First-principles data

* CoPdNi2 in R3m, +2.4% biaxial strain in the (0001) plane, other dimensions held: r2SCAN mean distance to the nearest neighbour 2.500 Å, shortest distance from Co to its first shell of neighbours 2.452 Å, longest distance from Co to its first shell of neighbours 2.640 Å
* monoclinic Sc2VC2 in C2/c: PBEsol+DMFT largest lasting moment of a d shell in the paramagnet 0.112 μB, largest instantaneous moment of a d shell 1.725 μB, mass enhancement of the quasiparticles 1.061
* half-Heusler VFeSb, +1.5% strain along [001], no Poisson relaxation: r2SCAN energy relative to the unstrained cell 3.303 meV/atom, uniaxial stress, positive in tension 4.439 GPa
* triclinic Li2MgSiSe3S in P1: N12 hole mass (harmonic mean over directions) 1.136 m_e